{"formula": "free-standing wurtzite (P6_3mc) GaN(101̄0) slab with 6 cation layers", "case": "unpassivated slab, 2×1 in-plane supercell, 1 Y in place of Ga per 33 Å², dopants in the outermost cation plane", "xc": "r2SCAN on r2SCAN+rVV10 geometries", "remark": "not checked against measurements", "solution energy (taking up rock-salt YN and giving off wurtzite GaN) [eV per Y]": 0.236, "change on doping in the vacuum-level step (face near the dopants minus far face) [eV]": -2.31}
{"formula": "Hf(CH3)(NH2)Cp2 adsorbed on Hf/N-terminated HfN(100)", "xc": "rev-vdW-DF2", "Hf-H bond length within the adsorbate [Å]": 2.34, "longest C-C bond length within the adsorbate [Å]": 1.47, "Hf-N bond length within the adsorbate [Å]": 2.27}
{"formula": "reaction Ir(EtCp)(chd)* → Ir(chd)* + (EtCp)* on Ir(211) precovered with 1.6 (EtCp) per nm²", "case": "1.82 nm² cell, chd: 1,3-cyclohexadiene", "xc": "rev-vdW-DF2", "remark": "the barrier may be far too high, as the path may not begin at the reactant's lowest pose", "Ir-C distance in the transition state (breaking bond) [Å]": 2.58, "magnitude of the transition state's imaginary frequency (rigid slab) [cm-1]": 91, "net Bader charge on the adsorbate in the transition state [e]": -0.36, "zero-point correction to the forward barrier [eV]": 0.02}
{"formula": "MoOCl₃ adsorbed on Mo(110) already carrying 14.3 Zn adatoms per square nanometre", "case": "slab cell with a surface area of 1.12 nm²", "xc": "RPBE//rev-vdW-DF2", "remark": "the same calculation in rev-vdW-DF2 missed its lab check on clean surfaces", "adsorption energy (negative if bound) [eV]": -0.43}
{"formula": "subsurface nitrogen occupying an interstitial position in Al-terminated NiAl(100)", "case": "N: 1.5 at./nm², strongest-binding site ≤ 2.15 Å deep", "xc": "r2SCAN+rVV10 on rescaled rev-vdW-DF2 geometries", "remark": "the same calculation in rev-vdW-DF2 missed its lab check on pure metals; the clean slab may be magnetic", "absorption energy (N taken from gaseous NH3 minus 3/2 H2, negative if exothermic) [eV]": 1.81}
{"formula": "BaZrO₃", "sg": "Pm3̄m", "case": "cubic perovskite structure, stretched along [100] with the remaining stresses relaxed to zero", "xc": "r²SCAN", "remark": "past the first instability in r2SCAN", "strain energy (at 5% tensile strain) [meV/atom]": 27.5, "strain energy (at 7.5% tensile strain) [meV/atom]": 56.8, "strain energy (at 10% tensile strain) [meV/atom]": 92.9, "strain energy (at 12.5% tensile strain) [meV/atom]": 133.8, "strain energy (at 15% tensile strain) [meV/atom]": 178.1, "strain energy (at 17.5% tensile strain) [meV/atom]": 224.3}
{"formula": "adsorbed H₂O₂ on clean GaN(101̄0)", "case": "molecular adsorption, coverage 1.01 nm⁻²", "xc": "r2SCAN+rVV10", "remark": "not checked against measurements; at best metastable, as a reacted form is lower in r2SCAN+rVV10", "adsorption energy (negative if bound) [eV]": -1.44}
{"formula": "amorphous In2O3", "case": "O atom (bonded to 4 In at 2.12 to 2.40 Å), defect-free, quenched sample 7", "xc": "r²SCAN", "remark": "such values missed their lab check; a learned potential made the glass", "quadrupole coupling C_Q of ¹⁷O [MHz]": 3.41, "field-gradient asymmetry η": 0.86}
{"formula": "an extra Sn atom in amorphous W39Si23N38", "case": "relaxed from the largest voids, mean over sites", "xc": "PBEsol on r2SCAN geometries", "remark": "the same calculation in r2SCAN missed its lab check; a learned potential made the glass; an estimate, as the glass settled further at some sites; other atoms move most in some hops; the glass settled further at some sites; single hops understate the barrier to diffusion", "solution energy at the easiest hop's saddle (against bulk Sn) [eV]": 3.11}
{"formula": "a-In–Ga–Zn–O with cation ratio In:Ga:Zn = 1:3:6", "case": "O atom (bonded to 1 Ga and 2 Zn; to 1 Ga and 3 Zn without the defect; 3.02 Å from the defect) at an O vacancy holding one H (charge +1; as H on metal; the missing O was bonded to 4 Zn; nearest metals Zn at 2.0 Å, Zn at 2.0 Å, Zn at 2.9 Å, Zn at 2.9 Å and Zn at 3.3 Å)", "xc": "r²SCAN", "remark": "not checked against measurements; a learned potential made the glass; without the cell's charged background, about 0.2 eV higher per unit of positive charge; with the core hole its sign may differ", "initial-state O 1s binding-energy shift (relative to its element's mean in the defect-free film) [eV]": 0.49, "initial-state O 1s binding-energy shift (relative to the same atom without the defect) [eV]": -0.24}
{"formula": "a-In–Ga–Zn–O with cation ratio In:Ga:Zn = 10:1:1", "case": "O atom (bonded to 3 In; 2.80 Å from the defect) at an O vacancy holding one H (charge +1; as H on metal; the missing O was bonded to 4 In; nearest metals In at 2.1 Å, In at 2.1 Å, In at 2.5 Å, In at 2.9 Å and Zn at 3.7 Å)", "xc": "HSE06 on r2SCAN geometries", "remark": "such values missed their lab check; a learned potential made the glass; the sign means little, as η is near 1", "quadrupole coupling C_Q of ¹⁷O [MHz]": 3.28}
{"formula": "H_i defect in amorphous In-Ge oxide, cation ratio In:Ge = 5:1", "case": "in charge state +1, bonded as H–O(In)3 with O–In distances 2.16, 2.16, 2.45 Å, next O 2.56 Å from H", "xc": "r²SCAN", "remark": "a learned potential made the glass; this method's wavenumbers just missed their lab check", "harmonic O-H stretch wavenumber [cm-1]": 3757, "O-H bond length [Å]": 0.965, "Bader charge of H [e]": 0.58}